Simulation summary

Calculations on a Vac_Te (q = 0) center in a sheet of PtTeCl₂ (cell size N_atoms = 32) with HISS yield a computed max. energy gap near EF of 2.748 eV and a computed gap between the highest occupied and lowest unoccupied levels of 2.748 eV.
Calculations on a Ru_Al center in CsCl-type iron monoaluminide (substitution level 1/16) with vdW-DF-cx yield an electronic density of states near the Fermi level (within about 0.4 eV) of 1.175 states/eV per atom, a spin polarization near the Fermi level of -40.14 % and a largest local spin magnetic moment μ_spin of 0.653 Bohr magnetons.
With r²SCAN, we obtain for Hf5TiCuTe2 in Amm2 a formation energy per atom of -0.40 eV/atom.
Calculations on a neutral Pu-on-Na antisite (site 2 of 3) in Na5PuO6 in C2/m (36-atom cell) with GGA-PBEsol (remark: doubtful) yield a largest local spin magnetic moment μ_spin of 3.161 Bohr magnetons.
With optB88-vdW, we obtain for VNbO₄(010) in Cmm2, orthorhombic (10.0 Å slab) an E_vac − EF of 4.99 eV.
Calculations on SrIrGe3 in I4mm with HSE yield an electronic density of states near the Fermi level (within about 0.2 eV) of 0.286 states/eV per atom.
With HSE, we obtain for GaBiO₄ in Cmmm, orthorhombic a computed bandgap energy of 1.05 eV.
With r²SCAN+rVV10, we obtain for Ge2SeTe in Pmc21 a cell parameter a of 3.977 Å, a lattice parameter b of 4.604 Å, a lattice parameter c of 11.37 Å, a mass per unit volume of 5.612 g cm⁻³, a mean distance to the closest neighbouring atom of 2.601 Å and a mean interlayer d-spacing of 5.686 Å.
Calculations on AlNbO₄ (aluminum orthoniobate) in C2/c, monoclinic with SevenNet-0 (machine-learned potential) yield a lowest optical phonon frequency at Γ (imaginary shown as negative) of 149.6 cm-1.
With HSE, we obtain for BaSr₂RhO₅(010) in Immm, orthorhombic (5.9 Å slab) an IP of 4.14 eV.
Calculations on a Vac_Ti (q = 0) center (14-fold site) in Ti₄Fe₅Al in P4/mmm, tetragonal (40-atom supercell, referenced to the pure elements) with MACE-MPA-0 (machine-learned potential) yield an E_f of 3.86 eV.
Calculations on the (110) surface of MgYHgTl in F-43m (7.6 Å film) with HISS+SOC (remark: doubtful: it includes the strain energy of another functional's geometry) yield a surface formation energy of 0.80 J m-2.
With r²SCAN, we obtain for PbBiSbO6 in P312 an average volume per atom of 15.4 Å^3/atom.
Calculations on the (010) surface of CaBiO3 in P21/c (9.0 Å film) with r²SCAN+D3(BJ) yield a CBM depth below vacuum of 4.50 eV.
With BEEF-vdW, we obtain for NiTa₂S₆ in C2/m, monoclinic (remark: doubtful: it includes the strain energy of another functional's geometry) a formation energy per atom of -0.86 eV/atom.
Calculations on CoRh₂Pd₁₂ in C2/m, monoclinic with PBEsol+DMFT yield a maximum dynamically screened moment of a d shell in the paramagnetic state of 1.845 Bohr magnetons and a largest unscreened (instantaneous) d-shell local moment of 2.032 Bohr magnetons.